formula  space group  system  theory  remark  electron effective mass [m_e]  observed
ordered GaAs0.8Sb0.2  #8  -  r2SCAN+D3(BJ)  -  0.04  -
In2Ga3AlN6  #156  -  RPBE  -  0.13  -
ordered AlP0.75As0.25  #38  -  LDA (VWN)  -  0.30  -
ordered W0.5Mo0.5STe  #8  +1.5% equibiaxial strain in (100)  DFT (LDA)  -  0.53  -
Mg2GeSnO6  Cc  +1.5% biaxial strain in the (100) plane  AM05  -  0.36  -
ordered Al0.5Ga0.5P0.5As0.5  #26  shear strain of +3.6% between the [001] and [010] directions  LAK  doubtful  0.27  -
BaSnO3  #74  constrained to the SrSnO3 lattice  DFT-PBEsol  -  0.20  BaSnO3 (Pm-3m): electron mass 0.4 m_e (film, 298 K, from thermopower versus carrier density, La-doped, thermopower modulation)
ordered Cd0.5Hg0.25Zn0.25S  #156  +1.6% equibiaxial strain in (0001)  DFT-PBE  -  0.09  -
ordered BaZr0.5Ti0.5O3  #25  -3% equibiaxial strain in (001)  DFT-PBEsol  -  0.69  -
PtPdF8  #5  -1% strain applied along the [100] axis  DFT-PBE  doubtful: the k-points may have missed a band edge, or a crossing of bands  3.78  -
ordered Mg0.6Cd0.2Hg0.2S0.2Se0.8  #6  -  DFT-PBEsol  -  0.10  -
ordered SrHf0.5Ti0.5O3  #38  +2.4% strain applied along the [100] axis  DFT (r2SCAN)  doubtful  1.78  -